Computed values

adsorbed CH3OH on chd-precovered (1.9 nm⁻²) Ru(0001), 1.59 nm² cell, chd: 1,3-cyclohexadiene
functional: r2SCAN+rVV10//rev-vdW-DF2
remark: the same calculation in rev-vdW-DF2 missed its lab check on clean surfaces; the clean surface's cell may differ in width
ΔΔE_ads vs. clean surface (positive = weaker binding): 0.21 eV

Mo(CH2CHCH2)Cp(CO)2 adsorbed on Mo(321) precovered with 10.8 NH per nm², slab cell with a surface area of 1.67 nm²
functional: r2SCAN+rVV10//rev-vdW-DF2
remark: the same calculation in rev-vdW-DF2 missed its lab check on clean surfaces; an adsorbed state may be short-lived; it may split as it lands; an adsorbate's ring lies on the surface, and has nearly left its metal; it binds differently on the clean surface
ΔΔE_ads vs. clean surface (positive = weaker binding): 5.53 eV